Computed values

Within r2SCAN, an Ag2ZnSiO4(110) slab [I-4] (terminated by half a layer of AgZn, with O beneath, from the bulk band edges) is found to have an electron affinity of 4.95 eV.